{"compound": "Bi2Al4O9", "space_group": "Pbam", "system": "Ge substituting for Bi, 1 in 4", "method": "PBEsol", "theoretical E_LUMO − E_HOMO [eV]": 0.505}
{"compound": "triclinic Sn2GeSi9", "space_group": "P1", "system": "neutral tin vacancy (VSn) (next to 4 Si), calculated in a cell of 24 atoms", "method": "HSE06", "theoretical E_LUMO − E_HOMO [eV]": 0.000}